Simulation summary

crystal  symmetry  method  result
Cr1 Na1 O8 S2  P-3  r2SCAN+U  nearest-neighbour S–O distance 1.45 angstrom; nearest-neighbour Cr–O distance 1.97 angstrom; nearest-neighbour Na–O distance 2.79 angstrom
Al1 Rh1 Sc1  P-62m  DFT (r2SCAN)  λ at the reflectance dip 550 nm; reflectance at the dip minimum 48 %
Ga1 Ir2 Mg2  P4/mbm  DFT (r2SCAN)  electron occupation of the 5d subshell per iridium atom 8.4; mean energy of the filled iridium 5d states measured from the Fermi level -3.00 eV; electron occupation of the 4s subshell per gallium atom 1.3; mean energy of the filled gallium 4s states measured from the Fermi level -7.51 eV; electron occupation of the 4p subshell per gallium atom 2.6; mean energy of the filled gallium 4p states measured from the Fermi level -3.99 eV
Cd1 Mg1 S2  Pmn2₁  DFT (r2SCAN)  Bader volume averaged over Mg sites 6.2 Å^3; Bader volume averaged over Cd sites 19.9 Å^3; Bader volume averaged over S sites 31.0 Å^3
F9 Ir2 Pd1  P321  hybrid DFT (HSE06)  calculated energy gap 0.49 eV
CuSeO₄·5H₂O  P-1  r2SCAN+U+rVV10  net spin moment 0.05 Bohr magnetons per atom
Fe7 Ge6 Hf4  Im-3m  DFT (r2SCAN)  Hf-site Vzz 31.9 ×10²¹ V/m²; hafnium electric field gradient (EFG) asymmetry parameter 0.05; Hf quadrupolar coupling constant CQ (absolute value) 2600 MHz; highest Hf NQR frequency 557 MHz; Ge-site Vzz 5.42 ×10²¹ V/m²; germanium electric field gradient (EFG) asymmetry parameter 0.16
2H-WS₂  P6₃/mmc  r2SCAN+rVV10  W-site Vzz -17.6 ×10²¹ V/m²; tungsten electric field gradient (EFG) asymmetry parameter 0.00; S-site Vzz -4.70 ×10²¹ V/m²; sulfur electric field gradient (EFG) asymmetry parameter 0.00; S quadrupolar coupling constant CQ (absolute value) 7.88 MHz; highest S NQR frequency 3.94 MHz